[r²SCAN+rVV10] unsupported (110) nanosheet comprising 8 cationic layers of orthorhombic Pca21-ZrO2, polar along c, each face carrying 3 HCl per 37 Å² surface cell (remark: not checked against measurements): tensile surface stress along the 5.08 Å in-plane lattice vector (compression negative) = -2.37 N/m, surface stress perpendicular to the 5.08 Å cell edge (tensile positive) = -1.55 N/m, magnitude of the surface shear stress along the 5.08 Å cell edge = 0.00 N/m